MgHfO3 (space group Pnma); r2SCAN; electron m* (∥ b): 0.99 mₑ; electron effective mass along c: 1.3 mₑ; electron effective mass along a: 1.4 mₑ
VWO4 (space group I41md); r2SCAN+U; conduction-band effective mass parallel to the ab plane: 1.5 mₑ; electron effective mass along c: 6.0 mₑ
K3Al2P3 (space group P21/m, No. 11); r2SCAN+rVV10; electron m* (∥ b): 0.64 mₑ; effective electron mass at 2° to the c direction: 0.88 mₑ; effective electron mass at 2° to the a* axis: 7.8 mₑ
FrK2I3 (space group P-3m1, No. 164); r2SCAN+rVV10; conduction-band effective mass parallel to the ab plane: 0.36 mₑ; electron effective mass along c: 0.37 mₑ
BaSr7Mn3Ti5O24 (space group Cm, No. 8); r2SCAN+U; electron effective mass along a: 0.33 mₑ; electron m* (∥ b): 0.33 mₑ
Li3V(PO4)2 (space group P-1); r2SCAN+U; electron m* (∥ b): 14 mₑ
ZnFeSiO4·H2O (space group Cc, No. 9); r2SCAN+U; effective electron mass at 10° to the [10−1] direction: 0.42 mₑ; electron effective mass perpendicular to that direction: 0.44 mₑ
Ba2Ti3S8 (space group C2/m, No. 12); r2SCAN+rVV10; electron m* (∥ b): 0.65 mₑ; effective electron mass at 4° to the [10−1] direction: 5.6 mₑ; conduction-band effective mass at 24° from the normal to the (001) plane: 9.9 mₑ
AgZnPS4 (space group I-4); r2SCAN; conduction-band effective mass parallel to the ab plane: 1.9 mₑ; electron effective mass along c: 3.0 mₑ
CaZn2TcN4 (space group Pmn21, No. 31); r2SCAN; electron m* (∥ b): 2.5 mₑ; electron effective mass along c: 2.8 mₑ; electron effective mass along a: 15 mₑ
Rb2AsBr5 (space group I4mm, No. 107); r2SCAN+rVV10; conduction-band effective mass parallel to the ab plane: 0.58 mₑ; electron effective mass along c: 0.91 mₑ
Rb2HgB9Se9 (space group P-1); r2SCAN; effective electron mass at 9° to the [1−11] direction: 0.63 mₑ; effective electron mass at 12° to the [10−1] direction: 0.77 mₑ; electron effective mass m* along a direction tilted 19° from the reciprocal axis b*: 0.99 mₑ
GdTiSbO6 (space group P312); r2SCAN; conduction-band effective mass parallel to the ab plane: 0.90 mₑ; electron effective mass along c: 3.5 mₑ
InTi4Te8 (space group R3m, No. 160); r2SCAN+rVV10; conduction-band effective mass parallel to the ab plane: 0.88 mₑ; electron effective mass along c: 1.5 mₑ
Sr2O(SO4) (space group C2/m, No. 12); r2SCAN; electron m* (∥ b): 0.49 mₑ; effective electron mass at 13° to the [101] direction: 0.56 mₑ; effective electron mass at 22° to the c direction: 0.60 mₑ
(H3O)AsF6 (space group P-1, No. 2); r2SCAN+rVV10; effective electron mass at 5° to the [11−1] direction: 0.75 mₑ; effective electron mass at 13° to the [111] direction: 0.79 mₑ; effective electron mass at 10° to the [1−10] direction: 0.84 mₑ
C3H4ON2S (space group P-1, No. 2); r2SCAN+rVV10; effective electron mass at 22° to the [110] direction: 0.66 mₑ; effective electron mass at 11° to the c direction: 2.8 mₑ; effective electron mass at 22° to the [1−10] direction: 5.9 mₑ
Sr2MnMoN4 (space group Pmmn, No. 59); r2SCAN; electron effective mass along a: 0.49 mₑ; electron m* (∥ b): 2.1 mₑ; electron effective mass along c: 4.3 mₑ
PbHf3O8 (space group P2, No. 3); r2SCAN; electron m* (∥ b): 0.95 mₑ; effective electron mass at 10° to the a* axis: 1.2 mₑ; effective electron mass at 10° to the c direction: 3.0 mₑ
ReBr2Cl2 (space group C2/m); r2SCAN+rVV10; effective electron mass at 3° to the a* axis: 1.7 mₑ; effective electron mass at 3° to the c direction: 1.9 mₑ; electron m* (∥ b): 8.9 mₑ
Zn2GeSiN4 (space group I-42m, No. 121); r2SCAN; conduction-band effective mass parallel to the ab plane: 0.24 mₑ; electron effective mass along c: 0.35 mₑ
yttrium hexacyanocobaltate (YCo(CN)6) (space group P63/mmc, No. 194); r2SCAN; conduction-band effective mass parallel to the ab plane: 1.8 mₑ; electron effective mass along c: 1.6 mₑ
Rb3Tm(BO3)2 (space group P-3m1); r2SCAN; conduction-band effective mass parallel to the ab plane: 0.66 mₑ; electron effective mass along c: 0.42 mₑ
Li5Ni3Mn2O10 (space group P-1, No. 2); r2SCAN+U; effective electron mass at 16° to the [101] direction: 3.5 mₑ; effective electron mass at 21° to the a* axis: 9.8 mₑ; electron effective mass m* along a direction tilted 25° from the reciprocal axis b*: 40 mₑ